| Crystal | Space group | Method | Result |
|---|---|---|---|
| Y₃Pd₂Zn | P3̄m1 | PET-MAD-S 1.6 (machine-learned potential) | elastic constant C44 29.25 GPa; Poisson's ratio νH in the Hill approximation 0.322; isotropic aggregate VP 4.067 km/s; speed of sound (shear waves, polycrystal) 2.082 km/s; ΘD (elastic) 249.1 K |
| inverse Heusler Fe₂CoGe | - | PBEsol | elastic constant C44 137.9 GPa; largest atomic spin magnetic moment 2.663 μB; Poisson's ratio νH in the Hill approximation 0.329 |